With HSE06 + SOC, we obtain for conduction-band electrons in monoclinic YSbSe<sub>3</sub> [P2<sub>1</sub>/m, #11] a thermoelectric power (TEP) at 900 K with doping of 1e+18 per cubic centimetre of -594 uV/K, a thermoelectric power (TEP) at 900 K with doping of 1e+19 per cubic centimetre of -397 uV/K, a thermoelectric power (TEP) at 900 K with doping of 1e+20 per cubic centimetre of -203 uV/K and a thermoelectric power (TEP) at 900 K with doping of 1e+21 per cubic centimetre of -62 uV/K. With HSE06 + SOC, we obtain for conduction-band electrons in monoclinic RhScLa<sub>2</sub>O<sub>6</sub> [P2<sub>1</sub>/c, #14] a thermoelectric power (TEP) at 900 K with doping of 1e+18 per cubic centimetre of -782 uV/K, a thermoelectric power (TEP) at 900 K with doping of 1e+19 per cubic centimetre of -583 uV/K, a thermoelectric power (TEP) at 900 K with doping of 1e+20 per cubic centimetre of -386 uV/K and a thermoelectric power (TEP) at 900 K with doping of 1e+21 per cubic centimetre of -193 uV/K. With r²SCAN + SOC, we obtain for holes in the valence band of trigonal W<sub>2</sub>InRbO<sub>8</sub> [P-3m1, #164] a thermoelectric power (TEP) at 900 K with doping of 1e+18 per cubic centimetre of 856 uV/K, a thermoelectric power (TEP) at 900 K with doping of 1e+19 per cubic centimetre of 658 uV/K, a thermoelectric power (TEP) at 900 K with doping of 1e+20 per cubic centimetre of 459 uV/K and a thermoelectric power (TEP) at 900 K with doping of 1e+21 per cubic centimetre of 261 uV/K. With r²SCAN + SOC, we obtain for electrons in elpasolite Cs2NaYF6 [Fm-3m] a thermoelectric power (TEP) at 900 K with doping of 1e+18 per cubic centimetre of -537 uV/K, a thermoelectric power (TEP) at 900 K with doping of 1e+19 per cubic centimetre of -341 uV/K and a thermoelectric power (TEP) at 900 K with doping of 1e+20 per cubic centimetre of -158 uV/K. With HSE06 + SOC, we obtain for electrons in NaAlSiO4 [P213] a thermoelectric power (TEP) at 900 K with doping of 1e+18 per cubic centimetre of -551 uV/K, a thermoelectric power (TEP) at 900 K with doping of 1e+19 per cubic centimetre of -354 uV/K and a thermoelectric power (TEP) at 900 K with doping of 1e+20 per cubic centimetre of -170 uV/K. Calculations on electrons in Ca4PNSe [Cmcm] with HSE06 + SOC yield a thermoelectric power (TEP) at 900 K with doping of 1e+18 per cubic centimetre of -533 uV/K, a thermoelectric power (TEP) at 900 K with doping of 1e+19 per cubic centimetre of -337 uV/K and a thermoelectric power (TEP) at 900 K with doping of 1e+20 per cubic centimetre of -156 uV/K. With HSE06 + SOC, we obtain for holes in the valence band of tetragonal ordered ZnGe<sub>0.5</sub>Si<sub>0.5</sub>P<sub>2</sub> [I-4, #82] a thermoelectric power (TEP) at 900 K with doping of 1e+18 per cubic centimetre of 690 uV/K, a thermoelectric power (TEP) at 900 K with doping of 1e+19 per cubic centimetre of 492 uV/K, a thermoelectric power (TEP) at 900 K with doping of 1e+20 per cubic centimetre of 298 uV/K and a thermoelectric power (TEP) at 900 K with doping of 1e+21 per cubic centimetre of 126 uV/K. Calculations on conduction-band electrons in monoclinic In<sub>2</sub>SiTe<sub>6</sub> [C2/c, #15] with r²SCAN + SOC (remark: The undoped crystal's own electrons and holes change the coefficient by 10 μV/K or more up to 10¹⁹ per cm³ at 900 K, and the second set's often at heavier doping and lower temperature too. Those values hang on the gap, and on giving electrons and holes the same relaxation time. r2SCAN usually makes a gap too narrow. HSE06 gives these bands a gap of 1.22 eV) yield a thermoelectric power (TEP) at 900 K with doping of 1e+18 per cubic centimetre of -345 uV/K, a thermoelectric power (TEP) at 900 K with doping of 1e+19 per cubic centimetre of -460 uV/K, a thermoelectric power (TEP) at 900 K with doping of 1e+20 per cubic centimetre of -280 uV/K and a thermoelectric power (TEP) at 900 K with doping of 1e+21 per cubic centimetre of -94 uV/K. Calculations on holes in the valence band of orthorhombic In<sub>2</sub>YbSe<sub>4</sub> [Cccm, #66] with r²SCAN + SOC (remark: The undoped crystal's own electrons and holes change the coefficient by 10 μV/K or more up to 10²¹ per cm³ at 300 K, up to 10²¹ at 600 K and up to 10²¹ at 900 K, and the second set's often at heavier doping and lower temperature too. Those values, of which some even have their sign reversed, hang on the overlap, and on giving electrons and holes the same relaxation time. r2SCAN can close a real gap. HSE06 gives these bands a gap of 0.88 eV; The holes are so heavy that they may hop rather than move in bands, which the calculation assumes) yield a thermoelectric power (TEP) at 900 K with doping of 1e+18 per cubic centimetre of -75 uV/K, a thermoelectric power (TEP) at 900 K with doping of 1e+19 per cubic centimetre of -75 uV/K, a thermoelectric power (TEP) at 900 K with doping of 1e+20 per cubic centimetre of -76 uV/K and a thermoelectric power (TEP) at 900 K with doping of 1e+21 per cubic centimetre of -85 uV/K. Calculations on conduction-band electrons in tetragonal CuYOSe [P4/nmm, #129] with HSE06 + SOC yield a thermoelectric power (TEP) at 900 K with doping of 1e+18 per cubic centimetre of -490 uV/K, a thermoelectric power (TEP) at 900 K with doping of 1e+19 per cubic centimetre of -296 uV/K and a thermoelectric power (TEP) at 900 K with doping of 1e+20 per cubic centimetre of -141 uV/K. With r²SCAN + SOC, we obtain for holes in Ca5ZnO6 [C2/m] a thermoelectric power (TEP) at 900 K with doping of 1e+18 per cubic centimetre of 911 uV/K, a thermoelectric power (TEP) at 900 K with doping of 1e+19 per cubic centimetre of 713 uV/K, a thermoelectric power (TEP) at 900 K with doping of 1e+20 per cubic centimetre of 514 uV/K and a thermoelectric power (TEP) at 900 K with doping of 1e+21 per cubic centimetre of 316 uV/K. Calculations on holes in the valence band of monoclinic YSb<sub>3</sub>S<sub>6</sub> [P2<sub>1</sub>/m, #11] with HSE06 + SOC yield a thermoelectric power (TEP) at 900 K with doping of 1e+18 per cubic centimetre of 647 uV/K, a thermoelectric power (TEP) at 900 K with doping of 1e+19 per cubic centimetre of 449 uV/K, a thermoelectric power (TEP) at 900 K with doping of 1e+20 per cubic centimetre of 251 uV/K and a thermoelectric power (TEP) at 900 K with doping of 1e+21 per cubic centimetre of 75 uV/K. Calculations on holes in orthorhombic BaSi2 [Pnma] with r²SCAN + SOC (remark: The undoped crystal's own electrons and holes change the coefficient by 10 μV/K or more up to 10¹⁸ per cm³ at 900 K, and the second set's often at heavier doping and lower temperature too. Those values hang on the gap, and on giving electrons and holes the same relaxation time. r2SCAN usually makes a gap too narrow. HSE06 gives these bands a gap of 1.28 eV) yield a thermoelectric power (TEP) at 900 K with doping of 1e+18 per cubic centimetre of 431 uV/K, a thermoelectric power (TEP) at 900 K with doping of 1e+19 per cubic centimetre of 478 uV/K, a thermoelectric power (TEP) at 900 K with doping of 1e+20 per cubic centimetre of 289 uV/K and a thermoelectric power (TEP) at 900 K with doping of 1e+21 per cubic centimetre of 115 uV/K. Calculations on holes in Hg2CdSe3 [Cc] with r²SCAN + SOC (remark: The undoped crystal's own electrons and holes change the coefficient by 10 μV/K or more up to 10¹⁹ per cm³ at 300 K, up to 10²⁰ at 600 K and up to 10²⁰ at 900 K, and the second set's often at heavier doping and lower temperature too. Those values, of which some even have their sign reversed, hang on the gap, and on giving electrons and holes the same relaxation time. r2SCAN can close a real gap) yield a thermoelectric power (TEP) at 900 K with doping of 1e+18 per cubic centimetre of -54 uV/K, a thermoelectric power (TEP) at 900 K with doping of 1e+19 per cubic centimetre of -13 uV/K, a thermoelectric power (TEP) at 900 K with doping of 1e+20 per cubic centimetre of 207 uV/K and a thermoelectric power (TEP) at 900 K with doping of 1e+21 per cubic centimetre of 123 uV/K. With r²SCAN + SOC, we obtain for holes in the valence band of cubic BiBa<sub>2</sub>SbO<sub>6</sub> [Fm-3m, #225] a thermoelectric power (TEP) at 900 K with doping of 1e+18 per cubic centimetre of 730 uV/K, a thermoelectric power (TEP) at 900 K with doping of 1e+19 per cubic centimetre of 531 uV/K, a thermoelectric power (TEP) at 900 K with doping of 1e+20 per cubic centimetre of 333 uV/K and a thermoelectric power (TEP) at 900 K with doping of 1e+21 per cubic centimetre of 136 uV/K. Calculations on holes in the valence band of orthorhombic LiCs<sub>2</sub>AsO<sub>4</sub> [Cmc2<sub>1</sub>, #36] with HSE06 + SOC (remark: The holes are so heavy that they may hop rather than move in bands, which the calculation assumes) yield a thermoelectric power (TEP) at 900 K with doping of 1e+18 per cubic centimetre of 864 uV/K, a thermoelectric power (TEP) at 900 K with doping of 1e+19 per cubic centimetre of 666 uV/K, a thermoelectric power (TEP) at 900 K with doping of 1e+20 per cubic centimetre of 467 uV/K and a thermoelectric power (TEP) at 900 K with doping of 1e+21 per cubic centimetre of 270 uV/K.